Simulation summary

Calculations on pyrochlore Lu2Ti2O7 (Fd-3m) with hybrid DFT (HSE06) yield a net magnetic moment μ of 0.00 μB/atom.